Calculated properties

crystal  space group  case  method  remark  result
native oxide of Co metal (wurtzite CoO(0001) model, 5.7 bridging OH groups per nm²)  -  H2 adsorbed, at a gas pressure of 10 Pa, in a 1.40 nm² simulation cell  transition-state theory on HSE06-D3(BJ)//r2SCAN+rVV10  not checked against measurements  log10 of the equilibrium fractional coverage by the intact molecule, ignoring reactions (250 °C) -7.5
diamond cubic Si  Fd-3m  Ga on Si's site next to a vacancy of Si, charge 0, spin 1/2, about Cs symmetry, nucleus: Si with 4 Si at 2.35 to 2.37 Å, 5.95 Å from the atom with the most spin, mean of 2 alike  PBEsol on HSE06 geometries  the isotropic part lacks core polarization  isotropic ²⁹Si hyperfine coupling a -13.9 MHz; axial ²⁹Si hyperfine coupling b (A∥ = a + 2b) -3.33 MHz
amorphous SiO2 with 4.1 F per nm²  -  reaction F* + HfCp(NMe2)3 → NMe2* + Hf(C5H5)F(NMe2)2 (HfCp(NMe2)3 = (cyclopentadienyl)tris(dimethylamido)hafnium), 1.45 nm² cell  rev-vdW-DF2//r2SCAN+rVV10  not checked against measurements; one patch of a glass that a learned potential made; the slab has a lower form  reaction energy (from the separated reactants to the adsorbed products) -1.14 eV; reaction energy (from the separated reactants to the separated products) -0.62 eV; desorption energy of the gaseous product 0.52 eV
La,Nb-codoped polar orthorhombic ZrO2 (Pca2₁) with 3.12% La and 3.12% Nb on the cation sites  -  σ = 0, one Zr30LaNbO64 SQS supercell, coherent polarization reversal with polar/spacer layer exchange  GGA-PBEsol  not checked against measurements  energy of the reversed state relative to the start, with the dopants left in place 0.3 meV per formula unit; spontaneous polarization (half the charge switched along c) 53.3 μC/cm²
Ru(C6H6)(chd) adsorbed on Ru/Si-terminated CsCl-type RuSi(110)  -  chd: 1,3-cyclohexadiene  rev-vdW-DF2  -  zero-point energy change on adsorption -0.02 eV; net Bader charge on the adsorbate 0.10 e; work function change on adsorption (one adsorbate per 1.7 nm²) -0.92 eV; highest harmonic wavenumber of the adsorbate 3113 cm-1
aqueous oxidation of the Si-Si bond of Si(OSiH3)2(SiH3)-SiH3 (a cluster model of silicon under its native oxide) by HO2⁻  -  with 3 extra water molecules treated explicitly, 1 mol L⁻¹ etchant, oxidation via a multistep mechanism  ωB97M-V/SMD//B3LYP-D4  this method missed its lab check  electronic energy of the reactant complex relative to the separated reactants -46.5 kJ/mol; electronic energy of the intermediate relative to the separated reactants (adduct) -84.3 kJ/mol; electronic energy of the second transition state relative to the separated reactants (Si-O forms, Si-Si breaks and O-O breaks) -54.8 kJ/mol; electronic energy of the product complex relative to the separated reactants -621.7 kJ/mol
amorphous In-Ga-Zn-O (In:Ga:Zn = 4:1:1)  -  O atom (bonded to 3 In; to 3 In and 1 Ga without the defect; 2.87 Å from the defect) at an O vacancy holding one H (charge -1; as H on metal; the missing O was bonded to 1 In and 2 Ga; nearest metals Zn at 1.7 Å, In at 1.8 Å, In at 2.3 Å, In at 2.4 Å and Ga at 3.5 Å)  r²SCAN  such values missed their lab check; a learned potential made the glass; metals trap two of the electrons, and in HSE06 such forms are almost never as stable as charge +1; the sign means little, as η is near 1  quadrupole coupling C_Q of ¹⁷O 3.12 MHz; field-gradient asymmetry η 0.91
aqueous conversion of [W(OH)3(H2O)3]⁺ (distorted octahedral, triplet) to [W(OH)3(H2O)2]⁺ (trigonal bipyramidal, triplet)  -  equation balanced using liquid H2O  PBE0-D3(BJ)/SMD//B3LYP-D4 with no outer waters  not checked against measurements  standard Gibbs energy change at 25 °C 1.5 kJ/mol
gas-phase reaction Ta(OH)5 → Ta(OH)4 + OH  -  -  a collision-limit estimate on ωB97M(2)//PBE0-D3(BJ)  not checked against measurements  log10 of an upper bound on the high-pressure rate constant in s⁻¹ (200 °C) -33.8; log10 of an upper bound on the high-pressure rate constant in s⁻¹ (300 °C) -24.7; log10 of an upper bound on the high-pressure rate constant in s⁻¹ (400 °C) -18.3
gas-phase reaction GeMe2(NH2)2 → GeMe(NH2)2 + Me  -  -  a collision-limit estimate on PBE0-D3(BJ)  not checked against measurements  log10 of an upper bound on the high-pressure rate constant in s⁻¹ (200 °C) -15.7; log10 of an upper bound on the high-pressure rate constant in s⁻¹ (300 °C) -9.7; log10 of an upper bound on the high-pressure rate constant in s⁻¹ (400 °C) -5.4
Ru(0001) (clean surface)  -  reaction Ru(EtCp)(dmpd) → C14H19Ru* + H* (by C-H scission; Ru(EtCp)(dmpd) = (2,4-dimethylpentadienyl)(ethylcyclopentadienyl)ruthenium), at a gas pressure of 10 Pa, in a 1.01 nm² simulation cell  transition-state theory on optB88-vdW//r2SCAN+rVV10  r2SCAN+rVV10 missed its lab check on sticking probabilities; a lower path may exist; assumes that the H is carried off; crowded by its periodic images; the adsorbed molecule has a nearly broken bond  log10 of the net rate per site in s⁻¹, ignoring competing reactions (150 °C) -3.4; log10 of the net rate per site in s⁻¹, ignoring competing reactions (250 °C) 0.0; log10 of the net rate per site in s⁻¹, ignoring competing reactions (350 °C) 2.4; log10 of the net rate per site in s⁻¹, ignoring competing reactions (450 °C) 3.8
low-density amorphous InGaZnO4 (5.53 g/cm³)  -  O atom (bonded to 3 Ga; 3.22 Å from the defect) at an O vacancy holding one H (charge -1; as H on metal; the missing O was bonded to 1 Ga and 2 Zn; nearest metals Zn at 1.8 Å, Zn at 2.5 Å, Ga at 2.7 Å, Zn at 3.4 Å and Ga at 3.8 Å)  r²SCAN  not checked against measurements; a learned potential made the glass; metals trap two of the electrons, and in HSE06 such forms are almost never as stable as charge +1; without the cell's charged background, about 0.2 eV higher per unit of positive charge; with the core hole its sign may differ  initial-state O 1s binding-energy shift (relative to its element's mean in the defect-free film) -0.29 eV; initial-state O 1s binding-energy shift (relative to the same atom without the defect) -0.14 eV
zinc-blende SiGe  F-43m  interstitial Si, an ordered alloy, charge +2, Td symmetry  HSE06 at r2SCAN's lattice  further local modes may be missing  mean distance from Si to 4 Si neighbours (for the defect's Si, 64-site cell, one k-point) 2.487 Å
unsupported (112) nanosheet comprising 8 cationic layers of t-Hf0.5Zr0.5O2 (P42/nmc)  -  1 HF adsorbed on each side of the slab per 37 Å² cell, Hf and Zr on alternating planes, indexed to a 3.6 × 3.6 × 5.2 Å bulk cell  r2SCAN+rVV10  not checked against measurements; it may have no barrier to the lower form; only metastable  surface stress along the cell's 5.06 Å edge (positive if tensile) -1.83 N/m; surface stress perpendicular to the cell's 5.06 Å edge (positive if tensile) 2.68 N/m; magnitude of the shear surface stress along the cell's 5.06 Å edge 0.68 N/m
clean a-Al2O3  -  reaction Al* + 3 HCl(g) + 2 CO(g) → Al vacancy holding 3 H + AlCl3(CO)2(g) at a top Al atom (originally bonded to 3 O), simulation cell with a 1.11 nm² cross-section parallel to the surface  ωB97M-V//r2SCAN+rVV10  not checked against measurements; one patch of a glass that a learned potential made  overall reaction energy per atom removed -2.65 eV
electron-impact ion-pair formation from gas-phase Rh(NH2)3 yielding Rh(NH2)2⁺ and NH2⁻  -  -  CCSD(T)//ωB97X-D3(BJ)  not checked against measurements; a ground state's spin is unsure  thermochemical threshold energy at 0 K 10.03 eV